Simulation summary

[r²SCAN+rVV10] bare TiN(100) slab, reaction Mo(CO)6 → Mo(CO)5* + CO* at a full inhibitor layer of acetylacetone (enol) (bound by Hacac → C5H7O2* + ½ H2; 3.4 per nm²), slab cell with a surface area of 1.78 nm²: transition-state Bader charge of the reacting Ti atom = 1.89 e, transition-state Bader charge of the reacting Mo atom = 1.37 e, transition-state Bader charge of the reacting C atom = 1.15 e